amino-functionalized (001) facet of monoclinic-phase HfO2, carrying 3.8 NH2 bridges and 3.8 OH bridges per nm², surface Hf atom (bonded to 6 O; 1.7 Å below the adsorbate-free surface's top heavy atom) beside reacted SiMe3Cl (split into C3H9Si (on N) and Cl (on Hf)), 0.95 nm⁻² coverage / HSE06 ΔSCF on r2SCAN+rVV10 geometries (remark: its lab check passed, but had no case like this; the surface is metastable, as it has a lower form; its calibration, in a metal, may not carry over; other products may be lower; less sure for a transition metal in a compound) / Hf 4f7/2 binding energy (referenced to the vacuum level of the adsorbate-free surface, calibrated to one measured line) 20.84 eV